First-principles data

Q: What does RPBE give for grain-boundary diffusion of Pd along the (10-12)[1-210] symmetric tilt boundary of hcp Ru (remark: the same calculation in r2SCAN missed its lab check)?
A: The energy of the substitutional Pd above the most stable state of Pd there is 0.00 eV and the energy of the pair of substitutional Pd and a vacancy on Ru sites above the most stable state of Pd there is 1.16 eV.